Crystal & Space group & System & Functional & Remark & Enthalpy of formation [eV atom⁻¹] & measured \\
\hline
mazorite (Ba$_{3}$P$_{2}$O$_{8}$) & - & - & r²SCAN & doubtful: it includes the strain energy of another functional's geometry & -3.17 & formation enthalpy -998 kcal/mol, or -3.329 eV/atom (298 K) \\
AgK$_{2}$SbBr$_{6}$ & Fm$\bar{3}$m & - & GGA-PBEsol & - & -1.13 & - \\
CoPtRu2Si8 & P4mm & - & r²SCAN & doubtful: it includes the strain energy of another functional's geometry & -0.35 & - \\
MoAs$_{2}$ & C2/m & started as C2 & optB88-vdW & doubtful: it includes the strain energy of another functional's geometry & -0.19 & - \\
YCaAsS & P4/mmm & - & SevenNet-0 (machine-learned potential) & - & -1.77 & - \\
ReMoSe$_{4}$ & P$\bar{6}$m2 & - & DFT-LDA & doubtful & -0.43 & - \\
InTlN$_{2}$ & Cm & - & DFT-LDA & - & 0.23 & - \\
MoCrTa$_{2}$P$_{4}$ & P3m1 & - & r²SCAN & - & -0.73 & - \\
In3Na5O4 & Fmmm & - & GGA-PBE & - & -0.93 & - \\
Cd3SeTe2 & Imm2 & - & MACE-MPA-0 (machine-learned potential) & - & -0.53 & - \\
Ti$_{2}$AuLaO$_{6}$ & P4/mmm & - & MACE-MPA-0 (machine-learned potential) & - & -2.73 & - \\
NbTaLi$_{2}$O$_{6}$ & R3 & - & GGA-PBE & doubtful: it includes the strain energy of another functional's geometry & -2.63 & - \\